Calculated properties

Formula; System; Method; Highest harmonic wavenumber [cm-1]
[In(NO₃)(H₂O)₅]²⁺(aq); "octahedral, singlet, ligand bound by 1 O; ligand, in any protonation state: nitrate"; B3LYP-D4/C-PCM with no outer waters; 3787